DFT results

Nb3AsP2 in C2, Te substituting for P (site 2 of 3), 1 in 12 / r2SCAN / lattice constant a 4.806 Å / lattice constant b 11.65 Å / lattice constant c 7.587 Å / mean distance from the doped site to its 6 nearest neighbours 2.689 Å / change in volume per atom 1.799 %
orthorhombic In₂AlP₂Sb in Imm2, (100) surface plane, 8.4 Å thick film / PBEsol / surface energy 0.58 J/m²
rutile (titania), (110) surface plane, 6.4 Å thick film / HSE06 / electron affinity 4.49 eV [lab value: TiO2 (rutile, P42/mnm): electron affinity 3.9 eV (approximate)]
IrCoGeSi in P21, neutral Si vacancy, 32-atom cell / r2SCAN / density of states within about 0.4 eV of the Fermi level 0.348 states/eV per atom / spin polarisation near the Fermi level -34.74 % / net spin moment of the cell 5.91 μB / largest spin moment on one atom 1.108 μB